{"compound": "MnFe3Co", "space_group": "Imm2", "system": "(110) surface, 7.9 Å film", "method": "mBEEF", "net magnetic moment [μB per atom]": 2.52}
{"compound": "UPt", "space_group": "R-3m", "system": "(11-20) surface, 8.5 Å film", "method": "PBEsol+SOC", "remark": "doubtful", "net magnetic moment [μB per atom]": 0.49}
{"compound": "In1 Mn7 Ti1", "space_group": "No. 44", "method": "r2SCAN", "remark": "doubtful", "net magnetic moment [μB per atom]": 0.46}
{"compound": "Fe6 Ge2 Si1", "space_group": "No. 189", "method": "BEEF-vdW", "net magnetic moment [μB per atom]": 1.34}
{"compound": "Co5 Ir1 Ni1", "space_group": "No. 107", "system": "(100) surface plane, 5.1 Å film", "method": "PBEsol", "remark": "doubtful: the cells may differ in a second way, such as a distortion that only some of them made, so their differences needn't come from the stated change", "net magnetic moment [μB per atom]": 1.36}
{"compound": "Ir1 Rh3", "system": "(111) slab, about 11 Å thick, with Co for the outermost Ir", "method": "r2SCAN", "net magnetic moment [μB per atom]": 0.42}
{"compound": "Hg2 U1", "space_group": "No. 191", "system": "(10-10) surface plane, 17.6 Å film", "method": "PBEsol", "net magnetic moment [μB per atom]": 1.13}
{"compound": "Br4 Cr1 Li1", "space_group": "No. 10", "method": "LDA+U", "net magnetic moment [μB per atom]": 0.50}
{"compound": "CsCl-type neptunium monotelluride", "method": "HSE06", "net magnetic moment [μB per atom]": 2.47}
{"compound": "B1 Fe1 Ir1", "system": "(100) slab, about 8 Å thick (on the ordered crystal's own axes)", "method": "PBEsol", "net magnetic moment [μB per atom]": 0.83}
{"compound": "Zr5RuCo4", "space_group": "P4/mmm", "system": "(110) surface, 4.5 Å film", "method": "PBEsol+SOC", "net magnetic moment [μB per atom]": 0.00}
{"compound": "C1 Cl1 Gd2", "space_group": "No. 166", "system": "(11-20) surface plane, 7.3 Å film", "method": "BEEF-vdW", "net magnetic moment [μB per atom]": 3.65}
{"compound": "Mn3 Si1 Ta2", "space_group": "No. 194", "system": "(10-10) surface plane, 4.2 Å film", "method": "HISS", "net magnetic moment [μB per atom]": 1.86}
{"compound": "Co1 Cu1", "space_group": "No. 166", "method": "PBEsol+SOC", "net magnetic moment [μB per atom]": 0.78}
{"compound": "RuIr2Co2", "space_group": "R-3m", "system": "(0001) surface, 10.5 Å film", "method": "BEEF-vdW", "net magnetic moment [μB per atom]": 0.79}
{"compound": "Mn1 Ru3 Ta2", "space_group": "No. 123", "method": "r2SCAN", "net magnetic moment [μB per atom]": 0.78}
{"compound": "Cs2Fe4Sb3P", "space_group": "Amm2", "method": "WC", "net magnetic moment [μB per atom]": 0.36}
{"compound": "Ni2 W1", "system": "(110) slab, about 11 Å thick ({111} on the underlying cubic axes), with Co for the outermost Ni", "method": "PBEsol", "remark": "doubtful", "net magnetic moment [μB per atom]": 0.10}
{"compound": "Co7 Pt1 Zn1", "space_group": "No. 44", "method": "r2SCAN", "net magnetic moment [μB per atom]": 1.43}
{"compound": "uranium nitride chloride", "space_group": "No. 129", "system": "(100) surface plane, 11.4 Å film", "method": "PBEsol", "net magnetic moment [μB per atom]": 0.67}
{"compound": "Sc2Mn2CSi2", "space_group": "I4/mmm", "system": "(100) surface, 9.4 Å film", "method": "PBEsol", "net magnetic moment [μB per atom]": 0.22}
{"compound": "C1 Fe1 Na3 O7 Si1", "space_group": "No. 11", "method": "HSE06", "remark": "not the ground state", "net magnetic moment [μB per atom]": 0.38}
{"compound": "Al2 Co1 Pd4 Pt2", "space_group": "No. 8", "method": "r2SCAN", "net magnetic moment [μB per atom]": 0.28}
{"compound": "Fe1 Pt5", "space_group": "No. 123", "system": "(110) surface plane, 5.8 Å film", "method": "HSE06", "net magnetic moment [μB per atom]": 0.71}
{"compound": "SrNiO3", "space_group": "R-3m", "method": "r2SCAN", "net magnetic moment [μB per atom]": 0.22}
{"compound": "Al1 Co1 Ir1 Mg1", "space_group": "No. 216", "system": "(110) surface plane, 4.2 Å film", "method": "r2SCAN", "net magnetic moment [μB per atom]": 0.51}
{"compound": "CoAl", "space_group": "P213", "system": "(001) surface, 6.8 Å film", "method": "LDA", "net magnetic moment [μB per atom]": 0.27}
{"compound": "Al4 Fe1 Os1", "space_group": "No. 26", "method": "HISS", "net magnetic moment [μB per atom]": 0.36}
{"compound": "Ba2 La1 O8 Ru1 Sr1 Zn1", "space_group": "No. 38", "method": "PBEsol", "net magnetic moment [μB per atom]": 0.21}
{"compound": "Fe2 Pb1 Rh8 Sn3 Zn2", "space_group": "No. 139", "method": "BEEF-vdW", "net magnetic moment [μB per atom]": 0.49}
{"compound": "Ni5 Pd7", "system": "(100) slab, about 11 Å thick, with Cu for the outermost Ni", "method": "PBEsol", "net magnetic moment [μB per atom]": 0.41}
{"compound": "Fe5 Si1", "space_group": "No. 164", "system": "(10-10) surface plane, 6.8 Å film", "method": "EV93", "net magnetic moment [μB per atom]": 1.96}